Calculated properties

Crystal; Space group; Case; Theory; Remark; Result
gaseous Mg(vinyl)Cl; -; name: chloro(vinyl)magnesium; binary-encounter-Bethe (BEB) theory on Hartree-Fock orbitals with an ωB97M-V threshold; not checked against measurements; "maximum total EI cross section 10.8 Å²; electron energy at the peak of the ionisation cross section 66 eV"
H3O⁺-assisted Si–O scission of Si(NHSiH3)(OSiH3)(OH)-OSiH3 (SiON cluster model) by HF in water; -; extra explicit H2O: 3, etchant: 1 mol/L, preassociated, mechanism: associative; r2SCAN-D4/SMD//B3LYP-D4; "this method missed its lab check; the change with temperature is unreliable"; log10 of the pseudo-first-order Eyring rate constant per bond in s⁻¹ at 80 °C and 1 mol/L preassociated etchant 5.3
polar orthorhombic HfO2 (space group 29) with cation-site Gd at 12.5% and compensating O vacancies on 3.12% of the O sublattice; -; cell relaxed to zero stress, single Hf28Gd4O62 SQS, lowest-energy polarization inversion path found with no imposed uniformity, 32 f.u.; HSE06 on r2SCAN+rVV10 geometries; "not checked against measurements; the saddle is unconfirmed"; ferroelectric switching barrier 37.2 meV per formula unit
the gas-phase dissociative ionization e⁻ + (CF3)2CHOH → (CF3)2COH⁺ + H + 2 e⁻; -; parent molecule: hexafluoroisopropanol; ωB97M-V//ωB97X-D3(BJ); -; 0 K thermochemical threshold energy 12.72 eV
subsurface interstitial H under the Si-terminated tetragonal WSi2(112) surface; -; the most weakly bound atom of an adsorbed layer of 9.7 H atoms/nm² (8 per cell), with the others left on the surface, most stable site up to 2.15 Å deep; BEEF-vdW on rescaled rev-vdW-DF2 geometries; the same calculation in rev-vdW-DF2 missed its lab check on pure metals; energy relative to the adsorbed state H* 1.23 eV
Si; Fd-3m; under a constant hydrostatic tension of 2 GPa, in tension along [111], other stresses relaxed, stress and strain counted from the hydrostatic state; r2SCAN; on a k-mesh that may miss the band edges; "calculated band gap at 0% tensile strain 0.83 eV; calculated band gap at 1% tensile strain 0.80 eV; calculated band gap at 2.5% tensile strain 0.74 eV; calculated band gap at 5% tensile strain 0.63 eV; calculated band gap at 7.5% tensile strain 0.51 eV; calculated band gap at 10% tensile strain 0.43 eV"
surface reaction SiClCH3* → SiCH3* + Cl* on the Si-terminated IrSi(011) surface (axes b < a < c); -; -; r2SCAN+rVV10//rev-vdW-DF2; not checked against measurements; reaction energy for separately adsorbed reactants and products -0.02 eV
NH3 adsorbed on bare Ni(100); -; coverage 1.04 per nm², intact; RPBE; -; minimum N-Ni distance between adsorbate N and surface Ni 2.06 angstrom
hydroxylated MgO(111), with 13.1 bridging OH per nm², after replacing 1.1 OH per nm² by Cl; -; reaction OH(surface) + 1/2 Cl2(g) → Cl(surface) + 1/2 O2(g) + 1/2 H2(g), 0.92 nm² cell; rev-vdW-DF2//r2SCAN+rVV10; not checked against measurements; mean energy change of the reaction on going from zero to this coverage 1.21 eV
beta-gallium(III) oxide; C2/m, monoclinic; Cr atom occupying a Ga lattice site (CrGa), charge +2, spin 1/2, on the Ga site with 4 O at a mean 1.84 Å, about Cs symmetry, nucleus: Ga with 6 O at 1.90 to 2.14 Å, 3.33 Å from the atom with the most spin; r2SCAN on HSE06 geometries; "the isotropic part lacks core polarization; in a test radical the isotropic part was over 25% off the all-electron value"; "⁶⁹Ga isotropic hyperfine coupling 16.0 MHz; dipolar hyperfine coupling T(⁶⁹Ga) (A∥ = A_iso + 2T) 1.13 MHz"
hydrogenated amorphous SiCN with 39 atomic percent hydrogen (simulated as Si36N22C28H54); -; reaction Si-C + H2O → Si-OH + H-C of one molecule with one Si-C bond, one site chosen for a low-lying product: 1.89 Å bond, attacked Si with 1 H, 1 N and 2 C neighbors, leaving C with 1 H and 3 Si neighbors, angles to the bond 90°, 110° and 146°; r2SCAN+rVV10; "not checked against measurements; the glass is a bond-switching model"; insertion energy of the intact molecule from the gas phase to a site beside the bond in the empty glass -0.42 eV
α-quartz SiO2; P3221; Hf on Si's site next to a vacancy of O, net spin 0 μB at charge +2 and 1 μB at charge +1, in a metastable form at charge +2; HISS; "one charge is never the lowest (negative U); one vibration describes it poorly; such barriers missed their lab check, and real ones can be far lower"; classical hole capture barrier at charge +1 from the configuration coordinate diagram 0.00 eV
hydrogenated a-SiC containing 42 atom % H (Si40C44H60 supercell); -; reaction Si-Si + HF → Si-F + H-Si of one molecule with one Si-Si bond, at one 2.47 Å bond selected for low transition-state energy, attacked Si coordinated by 3 C and 1 Si, leaving Si by 3 C and 1 Si, its other bonds at 101°, 110° and 119° to the breaking bond; r2SCAN+rVV10; "this method missed its lab check on reaction energies; the glass is a bond-switching model"; ΔEr with respect to the isolated gas molecule and the empty glass host (exothermic if < 0) -1.11 eV
CH3CHC* → CH2CHC* + H* on the Si-terminated TaSi2(10-12) surface; -; -; harmonic transition-state theory on rev-vdW-DF2; "this method missed its lab check on barriers; the surface itself rearranges"; log10 of the reverse rate coefficient in s⁻¹ per surface site at 300 °C, for unit coverages of the reacting species 4.6
4H-silicon carbide; -; vacancy-vacancy pair (VC–VSi), 4H polytype, charge 0, spin 1, on the hexagonal site of Si and the quasi-cubic site of C, about Cs symmetry, nucleus: Si with 4 C at 1.83 to 1.91 Å, 1.83 Å from the atom with the most spin, mean of 2 alike, the highest in isotropic coupling's size of 3 such; HSE06; "the ground state is unsure; the isotropic part lacks core polarization"; "weakest principal silicon-29 hyperfine coupling 11.8 MHz; ²⁹Si hyperfine parameter A2 (principal values ordered by magnitude) 12.6 MHz; ²⁹Si A-tensor eigenvalue of greatest magnitude 13.0 MHz"
gas-phase dissociation InMe2(AsH3) → InMe(AsH3) + CH3; -; -; CCSD(T)//ωB97X-D3(BJ); not checked against measurements; ΔE_diss(0 K) 1.10 eV
*CH3NHCH → *CH3NHC + *H over Rh(111); -; -; rev-vdW-DF2; not checked against measurements; reaction energy for separately adsorbed reactants and products -0.47 eV
Si-O bond-breaking step in wet etching of Ga silicate by aqueous HF plus H3O⁺ (cluster model Si(OH)3-OGa(OH)2(H2O)); -; extra explicit H2O: 3, etchant: 1 mol/L, preassociated, mechanism: associative; PBE0-D3(BJ)/SMD//B3LYP-D4; "this method missed its lab check; the change with temperature is unreliable; the metal has fewer neighbors than in many solids, so may react far more easily than its film; the metal may hold too few waters; forms with a further bridge, which can be much lower, were left out"; log10 of the pseudo-first-order Eyring rate constant per bond in s⁻¹ at 80 °C and 1 mol/L preassociated etchant 3.9
bare Ru(0001); -; "H2O adsorbed on a full inhibitor layer of hexanethiol (bound by HexSH → C6H13S* + ½ H2; 5.7 per nm²), 1.57 nm² cell"; rev-vdW-DF2//r2SCAN+rVV10; r2SCAN+rVV10 missed its lab check on layers' densities and losses; energy change on adsorption of the intact molecule (negative if bound) -0.22 eV
Ru_4 cluster on the clean TiN(100) surface; -; most stable three-dimensional or standing geometry; r2SCAN+rVV10; -; "d_min(Ru-Ru) in the cluster 2.39 angstrom; shortest distance to a surface N atom 1.95 angstrom; Σq_Bader over the cluster atoms -0.94 e; sum of the Hirshfeld spin moments of the cluster atoms 4.2 μ_B; cluster–support adhesion energy, E_adh (gas-phase cluster fixed in the adsorbed geometry as reference, positive for binding) 8.53 eV"
baddeleyite-type hafnia; -; Cu in an interstitial position (Cu(i)), charge +1, atom: Hf with 7 O at 2.09 to 2.22 Å and 1 Cu at 2.67 Å, 2.7 Å from the defect; PBEsol ΔSCF on r2SCAN geometries; "such values missed their lab check, which had only other elements; the frozen core may make Hf's shifts 10 to 20% too large"; Hf 4f core-level shift relative to the perfect crystal 0.22 eV
amorphous ternary oxide containing gallium and zinc in a mole ratio of 1 to 1; -; "O atom (neighbours Ga at 1.81 Å (which has 4 O), Ga at 1.82 Å (3 O), Zn at 2.00 Å (5 O); 3.13 Å from the defect) at an O vacancy (charge +1; the missing O was bonded to 2 Ga and 1 Zn; nearest metals Ga at 1.9 Å, Zn at 2.2 Å, Ga at 2.9 Å, Ga at 3.0 Å and Ga at 3.6 Å)"; HSE06 on r2SCAN geometries; "a learned potential made the glass; this form is never the stable one in HSE06"; "s-channel spin population in the atom's projector augmented-wave sphere 0.005 electrons; p-orbital spin population in the atom's PAW sphere 0.085 electrons"
amorphous ternary oxide containing gallium and zinc in a mole ratio of 2 to 1; -; "Ga atom (bonded to 5 O; to 4 O without the defect; 3.07 Å from the defect) at an O vacancy holding one H (charge +1; as H on metal; the missing O was bonded to 2 Ga and 1 Zn; nearest metals Ga at 1.8 Å, Zn at 2.0 Å, Ga at 2.5 Å, Zn at 3.1 Å and Ga at 3.3 Å)"; HSE06 on r2SCAN geometries; "such values missed their lab check; a learned potential made the glass"; ⁷¹Ga quadrupole coupling constant (C_Q) 14.0 MHz
aqueous species Si(CH2SiH3)(OH)2–OSiH3; -; prior to attack on the bond marked by the dash; B3LYP-D4/C-PCM; -; Si–O distance to the leaving group 1.630 angstrom
amorphous InGaZnO4 with a low mass density of 5.24 g cm⁻³; -; "In atom (neighbours O at 1.99, 2.03, 2.07 and 2.11 Å; nearest metal Zn at 3.27 Å; 4.49 Å from the defect) at an O vacancy (charge +1; the missing O was bonded to 2 In, 1 Ga and 1 Zn; nearest metals Ga at 1.8 Å, Zn at 2.3 Å, In at 2.4 Å, In at 3.1 Å and Ga at 3.7 Å)"; r2SCAN; "a learned potential made the glass; this form is never the stable one in HSE06"; "s-channel spin population in the atom's projector augmented-wave sphere 0.003 electrons; p-orbital spin population in the atom's PAW sphere 0.001 electrons; net spin of d character in the atom's projector augmented-wave sphere 0.000 electrons"
gas-phase reaction Cu(P(CH3)3)(acac) → Cu(P(CH3)3) + acac; -; acac: acetylacetonate; ωB97M-V//PBE0-D3(BJ); not checked against measurements; reaction enthalpy ΔrH at T = 298 K 421.3 kJ/mol
H abstraction from CH3C(CH2)CH2* by the Mo(111) surface to give tmm* + H*; -; tmm: trimethylenemethane; r2SCAN+rVV10//rev-vdW-DF2; the same calculation in rev-vdW-DF2 missed its lab check; reaction barrier measured from the adsorbed reactant 0.36 eV
aqueous cleavage of the Ge-S bond of Ge(OH)3-SGeH3 (a cluster model of sulfur-passivated germanium) by H3PO4; -; explicit solvation by 3 further H2O, 1 mol dm⁻³ etchant, by an associative mechanism; r2SCAN-D4/SMD//B3LYP-D4; "this method missed its lab check; the change with temperature is unreliable"; "log10 of the per-bond transition state theory rate in s⁻¹ at 80 °C in 1 M etchant 0.6; log10 of the per-bond transition state theory rate in s⁻¹ at 160 °C in 1 M etchant 0.8"
In-Ga-Zn oxide (amorphous, 3:1:2 metal atomic ratio); -; "O atom (bonded to 1 Ga and 3 Zn; 3.65 Å from the defect) at an O vacancy holding one H (charge -1; as H on metal; the missing O was bonded to 2 In and 1 Ga; nearest metals Ga at 1.8 Å, In at 2.2 Å, In at 2.4 Å, Ga at 3.4 Å and Zn at 3.5 Å)"; HSE06 on r2SCAN geometries; "such values missed their lab check; a learned potential made the glass; it may ionize in a larger cell; metals trap two of the electrons, and in HSE06 such forms are almost never as stable as charge +1"; ¹⁷O quadrupole coupling constant (C_Q) 0.78 MHz
O-covered Ir(111) (0.25 ML, fcc sites, 2×2); -; O atom (bonded to H, and to Ir of the surface) of intact adsorbed OH, adsorbed at a surface density of 0.98 × 10¹⁴ per cm²; r2SCAN+rVV10; -; "d(O–H) 0.97 angstrom; bond length between adsorbate O and surface Ir 1.95 angstrom; height z (z = 0 at the top heavy atom of the adsorbate-free surface) 0.8 angstrom"
pristine (010) facet of Pnma NiSi (smallest lattice constant b); -; "C atom (in CH3S; bonded to 3 H and S) of reacted MeSH (split into CH3S (on Si) and H (on Si)), adsorbed at a surface density of 0.89 × 10¹⁴ per cm²"; r2SCAN+rVV10; "the thin slab distorts; the surface is metastable, as it has a lower form; other products may be lower"; "d(C–H) 1.09 angstrom; d(C–S) 1.82 angstrom; height z (z = 0 at the top heavy atom of the adsorbate-free surface) 2.8 angstrom"
α-aluminum oxide; -; Sb atom occupying an Al lattice site (SbAl), total magnetic moment 1 μB for q = +1 and 0 μB for q = 0; HSE06; one charge is never the lowest (negative U); "configuration coordinate displacement ΔQ for the +1/0 transition 2.04 amu^½ Å; largest single-atom relaxation between charge states +1 and 0 0.14 angstrom"